First-principles data

Calculations on V_O with 2 added F near the m-HfO$_{2}$(001)/a-SiO$_{2}$ interface (d$_{int}$ = 2.0 Å (in a-SiO$_{2}$, from interface #1)) with r2SCAN meta-GGA (remark: one site in one model; not checked against measurements) yield a binding energy (positive if bound) relative to 2 separate atoms of interstitial F 4.7 Å into the amorphous SiO2 (Fermi level at the VBM of monoclinic HfO2) of 4.71 eV and a binding energy (positive if bound) relative to 2 separate atoms of interstitial F 4.7 Å into the amorphous SiO2 (Fermi level at mid-gap of monoclinic HfO2) of 4.71 eV.